Simulation summary

formula	space group	method	B_0 [GPa]
Pd4Fe	I4/m, no. 87	r2SCAN+rVV10	194